Q: What does PBEsol give for TaAu5 (P4/mmm)?
A: The cell volume per atom is 17 Å^3/atom.

Task: estimate the r2SCAN result for FeGa12 (Im-3).
Answer: cell volume per atom 16 Å^3/atom

Task: estimate the r2SCAN result for AgPAsN (C2) (C2 ordering, 36% unlike pairs).
Answer: ρ 5.208 g/cm³, ⟨dNN⟩ 2.032 angstrom, lattice parameter along the a axis 6.777 angstrom, b-axis length 7.748 angstrom, unit-cell parameter c 11.07 angstrom and conventional unit cell angle β 92.08 °

Q: What does r²SCAN+D3(BJ)-ATM give for C12H4Cl4S4 (P21/c)?
A: The computed band-gap energy is 2.3 eV.